crystal & system & functional & remark & final translational energy E_f of scattered Xe [eV] & fraction of incident energy retained by the reflected Xe [%] & angle of reflection θr of Xe relative to the normal [degrees] & angle between the incoming and outgoing velocity vectors of the reflected xenon [degrees] \\
\hline
clean Pt(111) surface & one impact of a neutral 14.3 eV Xe atom, θi = 45° from the normal, impact parameters b1 = 1.63 Å and b2 = 1.95 Å (both top-layer Pt), Ts = 0 K & r2SCAN molecular dynamics & not checked against measurements; one trajectory, not a mean & 6.46 & 45.1 & 40 & 95 \\